Computed values

According to r2SCAN meta-GGA, Sr2MgCu4Ge3 (P-4m2) has a ΔHf of -0.33 eV/atom. According to r2SCAN meta-GGA, monoclinic ZnAg₃F₆ (P2₁/c, No. 14) has a ΔHf of -1.63 eV/atom. According to r2SCAN meta-GGA, CaBiAlO4 (Cmcm) has a ΔHf of -2.50 eV/atom. According to r2SCAN+U, monoclinic CrCuLiF₆ (C2/c, No. 15) has a ΔHf of -2.67 eV/atom. According to r2SCAN meta-GGA, tetragonal GaCrRh₂ (I4/mmm, No. 139) has a ΔHf of -0.49 eV/atom. At the r2SCAN meta-GGA level, Y2Rh3Ge (R-3m) shows a ΔHf of -0.93 eV/atom. At the r2SCAN meta-GGA level, orthorhombic neodymium(III) sulfide (Nd₂S₃) (Pnma, No. 62) shows a ΔHf of -2.39 eV/atom. As measured, it has a formation enthalpy of -1191 kJ/mol (orthorhombic, 298 K). According to r2SCAN meta-GGA, tetragonal Mn₂Ba₃S₇ (I4/mmm, No. 139) has a ΔHf of -1.56 eV/atom. According to r2SCAN meta-GGA, Pd3Pt4In (I4/mmm) has a ΔHf of -0.25 eV/atom. According to r2SCAN meta-GGA, Li3Pd2Ga3 (R3m) has a ΔHf of -0.56 eV/atom. At the r2SCAN+rVV10 level, orthorhombic AgK₂I₃ (Pnma, No. 62) shows a ΔHf of -1.22 eV/atom. According to r2SCAN meta-GGA, tetragonal Sn₂Ir₂TiHfLi₂ (P4̄m2, No. 115) has a ΔHf of -0.78 eV/atom. At the r2SCAN+U+rVV10 level, triclinic WHCl₆ (P1̄, No. 2) shows a ΔHf of -0.83 eV/atom. According to r2SCAN meta-GGA, trigonal TaHfCAs (P3̄m1, No. 164) has a ΔHf of -0.92 eV/atom. At the r2SCAN meta-GGA level, Bi2BrF5 (Immm) shows a ΔHf of -2.28 eV/atom. According to r2SCAN meta-GGA, rhombohedral Ga₄Au₂PtCa (R3̄m, No. 166) has a ΔHf of -0.50 eV/atom.